When AlLaO$_x$ glass (Al:La = 63:37) is calculated with r2SCAN (remark: a learned potential made the glass), the static dielectric constant is 15.106.
We ran r2SCAN on amorphous Zn73Al27 oxide (remark: a learned potential made the glass) and found that its static dielectric constant is 10.985.
We ran r2SCAN on amorphous Si41C25B23H11 at 2.275 g/cm³ (remark: a learned potential made the glass) and found that its static dielectric constant is 13.103.
We ran r2SCAN on Te$_{0.42}$Se$_{0.29}$Ge$_{0.16}$Sb$_{0.13}$ glass (remark: a learned potential made the glass) and found that its static dielectric constant is 26.505.